DFT results

HgCd2SeS2 (Cmc21), N-on-S substitution by DD-RSH-CAM => trap level Et − Ev (+2/+3) 0.48 eV, trap depth Ec − Et (+2/+3) 1.33 eV
Mg3MoN4 (Pmn21), Mg-on-Mo antisite by DD-RSH-CAM => trap level Et − Ev (+2/+3) 1.50 eV, trap depth Ec − Et (+2/+3) 3.61 eV, trap level Et − Ev (+1/+2) 2.17 eV, trap depth Ec − Et (+1/+2) 2.94 eV, trap level Et − Ev (-3/-1) 3.31 eV, trap depth Ec − Et (-3/-1) 1.80 eV